Computed values

* Ta$_{2}$NbWC$_{4}$(11$\bar{2}$0) surface (R3m), 7.8 Å slab: r²SCAN avg. NN distance r$_{NN}$ 2.105 Å, extent of the slab's atomic coordinates along the surface normal 6.514 Å, shortest interatomic distance d$_{min}$ 1.998 Å
* YPt2Cu (I4/mmm), (100) surface, 8.2 Å film: GGA-PBEsol mean density of states in a window of roughly ±0.2 eV centred on E$_{F}$ 0.440 states/eV per atom
* KIO2F2 (Pca21), (100) surface, 12.4 Å film: r2SCAN+D4 electron affinity χ 1.8 eV
* Li4Hf3TiRh4Pb4 (P-43m): LAK harmonic mean of the directional hole effective masses 0.542 m0, median optical excitation energy 2.980 eV, mixing enthalpy with respect to F$\bar{4}$3m LiHfRhPb and F$\bar{4}$3m LiTiRhPb 1.116 meV atom⁻¹
* HfSn$_{4}$S$_{3}$Se$_{7}$ (P3m1), neutral interstitial H, 45-atom simulation cell: r2SCAN+D3(BJ) largest displacement of a host atom 0.337 Å
* Ca$_{2}$Bi$_{2}$SbPO$_{8}$ (Cm): r²SCAN mean atomic volume 17 Å³/atom
* Sr2HgO2Br2 (C2/m), neutral Hg vacancy, 28-atom cell: MS-PBEl calculated electronic gap between occupied and empty levels 1.347 eV
* Mo$_{3}$NiB$_{3}$ (Cmcm), Nb atom occupying a Mo lattice site (15-fold site), 1 in every 18 substituted: r²SCAN unit-cell edge length a 3.183 Å, b-axis length 8.424 Å, c-axis length 10.74 Å, mean dopant–neighbour distance over the 15 closest atoms 2.618 Å, volumetric strain based on volume per atom 0.464 %
* HfTiNi$_{2}$(100) surface (P2$_{1}$/m), 14.2 Å slab: GGA-PBEsol mean density of states in a window of roughly ±0.2 eV centred on E$_{F}$ 0.820 states/eV per atom
* Mn$_{2}$ZrGe$_{2}$(100) surface (I4/mmm), 5.6 Å slab: r²SCAN net spin moment 1.5 μ_B/atom
* CsPO$_{2}$H$_{2}$(010) surface (Pnma), 9.9 Å slab: r²SCAN calculated direct band gap 5.349 eV
* CuGeO$_{3}$(010) surface (P2$_{1}$/c), 13.5 Å slab: HSE VBM depth below vacuum 8.1 eV
* CaSc$_{4}$Zn$_{5}$(110) surface (P4/mmm), 9.5 Å slab: HSE workfunction 3.7 eV
* MnPdTe$_{4}$ (C2/m): HSE calculated E$_{gap}$ 0.0 eV
* NiB4O7 (Cmcm): PBE0-1/3 calculated electronic gap between occupied and empty levels 7.124 eV, maximum local spin moment 1.784 μB
* In$_{5}$AsSb$_{4}$(010) surface (Cm), 4.6 Å slab: MACE-MPA-0+D3(BJ) (machine-learned potential) specific surface energy 0.5 J/m^2